Computed values

Crystal; Symmetry; System; Method; Remark; Result; observed
Ag2CuSn; #156; -; PBE; -; enthalpy of formation 0.15 eV per atom; -
Ni3AgBi; #187; -; PBE; -; computed band gap 0.00 eV; -
Au2Ag3In5Bi2; #8; using the Au2Ag3In5Sn2 cell parameters; PBEsol; -; "average nearest-neighbor distance ⟨d_NN⟩ 2.835 Å; first-shell ⟨d⟩ at the Bi site 3.307 Å"; -
AgSbCl4; #2; -; PBE+D3(BJ); -; computed band gap 0.00 eV; -
GeSi11; #25; +2% [010] uniaxial strain; GFN1-xTB (tight binding); doubtful; electron effective mass m* 0.39 mₑ; -
MoSSe; -; sheet, on the lattice of GeSSe; PBEsol; doubtful; electronic density of states near the Fermi level (within about 0.2 eV) 0.381 states/eV per atom; -
Ta3FeAl2B; Fd-3m; -; PBE; -; magnetic moment per atom 0.00 μ_B/atom; -
Pb8SSe4Te3; #6; -; LDA; -; electron effective mass m* 0.13 mₑ; -
zinc-blende gallium(III) phosphide; #216; -; LDA; -; enthalpy of formation -0.43 eV per atom; formation enthalpy = -0.529 eV/atom (sphalerite, 298 K, dissociation pressure)
Ba2GdAg5Se6; #12; -; PBE+U; -; magnetic moment per atom 0.50 μ_B/atom; -
Al4SbP3; P-43m; +1% uniaxial strain along [001]; GW (G0W0 from PBE); -; computed band gap 1.15 eV; -
Mg2SiGeN4; #7; -; PBEsol; -; "a-axis lattice constant 5.088 Å; length of lattice vector b 5.389 Å; c lattice constant 8.279 Å; calculated density 3.800 g/cc; average nearest-neighbor distance ⟨d_NN⟩ 1.844 Å; lattice parameter β (conventional cell) 127.8 degrees"; -
InGa3O6; #146; -2.25% [0001] uniaxial strain; PBEsol; -; computed band gap 2.13 eV; (In0.25Ga0.75)2O3 (alloy): band gap = 4.55 eV (film)
V2Si3Ge; Amm2; on the lattice of W2Si3Ge; PBEsol; -; electronic density of states near the Fermi level (within about 0.2 eV) 0.449 states/eV per atom; -
In2AlB3N6; #174; -; rev-vdW-DF2; -; "a-axis lattice constant 5.104 Å; c lattice constant 6.784 Å; calculated density 4.048 g/cc; average nearest-neighbor distance ⟨d_NN⟩ 1.601 Å"; -
Bi2InGaO6; #146; -; MACE-MPA-0 (machine-learned potential); without LO-TO splitting; top zone-centre optical mode 548 1/cm; -
Sc4C3N; #221; -; PBEsol; -; "calculated density 3.949 g/cc; average nearest-neighbor distance ⟨d_NN⟩ 2.295 Å; a-axis lattice constant 4.589 Å; average of the 6 shortest interatomic distances from the Sc site 2.295 Å"; -
BaSnZr2O6; Pmm2; -3.6% biaxial strain in the (010) plane, other dimensions held; PBE; -; ⟨σ_∥⟩ (tension positive) -12.94 GPa; -
In4TeSeS2; #160; -; SevenNet-0+D3(BJ) (machine-learned potential); -; V/N 28.6 A^3/atom; -
tantalum mononitride; #194; (0001) biaxial strain, ε = -3%; optB88-vdW; without LO-TO splitting; top zone-centre optical mode 582 1/cm; -
RuCo3Si8; #166; (0001) biaxial strain, ε = +1.2%; r2SCAN; -; "a-axis lattice constant 3.800 Å; c lattice constant 38.14 Å; calculated density 5.248 g/cc; average nearest-neighbor distance ⟨d_NN⟩ 2.294 Å; shortest Co–neighbor distance in the first coordination shell 2.234 Å; maximum distance from Co to its first-shell neighbors 2.333 Å"; -
TiWO5; #31; (001) biaxial strain, ε = -0.5%; PBEsol; -; "a-axis lattice constant 3.773 Å; length of lattice vector b 3.832 Å; c lattice constant 12.61 Å; calculated density 5.678 g/cc; average nearest-neighbor distance ⟨d_NN⟩ 1.814 Å; shortest O–neighbor distance in the first coordination shell 1.709 Å"; -
SrCd2As2; #164; under uniaxial strain of +3% in the [1-100] direction, other dimensions fixed; PBEsol; doubtful: the gap is so narrow that the bands may be crossed or inverted; computed minimum vertical band gap 0.026 eV; -
WMoS4; P-6m2; -1.5% biaxial strain in the (0001) plane; PBE+D3(BJ); -; V/N 16.9 A^3/atom; -
NiAs-type iron monotelluride; -; P63/mmc starting geometry; PBEsol; -; "electronic density of states near the Fermi level (within about 0.4 eV) 0.912 states/eV per atom; spin polarisation near the Fermi level -19.85 %; highest spin moment of any atom 1.504 μB"; FeTe (P4/nmm): ordered moment = 2 μB (for Fe, approximate value, slight excess Fe, neutron diffraction)
SnSi7C8; #8; sheared by +4.5% between the [001] and [010] axes; GFN1-xTB (tight binding); -; electron effective mass m* 0.57 mₑ; -
KYMo2O6; #187; -; MACE-MPA-0 (machine-learned potential); without LO-TO splitting; top zone-centre optical mode 694 1/cm; -
CaLa2ZrO6; #14; -; MACE-MPA-0 (machine-learned potential); -; enthalpy of formation -3.52 eV per atom; -
Sn5Pb4Si; #160; -; PBE; -; "calculated density 6.412 g/cc; average nearest-neighbor distance ⟨d_NN⟩ 2.863 Å; a-axis lattice constant 4.689 Å; c lattice constant 59.19 Å; average of the 4 shortest interatomic distances from the Pb site 2.993 Å"; -
NiSnSe; #198; (111) biaxial strain, ε = -1%; PET-MAD-S 1.6 (machine-learned potential); -; V/N 18.3 A^3/atom; -
Sr3ZrTi2O9; #123; +3% biaxial strain in (001), no Poisson relaxation; PBE; doubtful; strain energy E_s 25.42 meV atom⁻¹; -
Ru3Ir2Co; P-3m1; +1.5% uniaxial strain along [0001]; PBEsol; -; average strain perpendicular to the loading direction -0.241 %; -